Task: estimate the PET-OMat-S (machine-learned potential) result for a Sn$_\text{Sc}$ center in monoclinic In$_3$ScS$_6$ in P2$_1$/m, no. 11 (site fraction 1/4).
Answer: substitution energy E$_{sub}$ 3.80 eV

Task: estimate the SevenNet-0 (machine-learned potential) result for a Rh$_\text{Si}$ center in hexagonal Nb$_5$Si$_3$ in P6$_3$/mcm, no. 193 (site fraction 1/12).
Answer: substitution energy E$_{sub}$ 1.00 eV

Task: estimate the HSE06 hybrid DFT result for Mg substituting for Ba (site 1 of 2) in BaTiO3 in C2221 (1 in 6) (remark: doubtful: it includes the strain energy of another functional's geometry).
Answer: substitution energy E$_{sub}$ 2.16 eV

Q: What does DFT (PBEsol) give for a Pb$_\text{Bi}$ center in monoclinic BiYO$_3$ in C2/c, no. 15 (site fraction 1/8)?
A: The substitution energy E$_{sub}$ is 1.32 eV.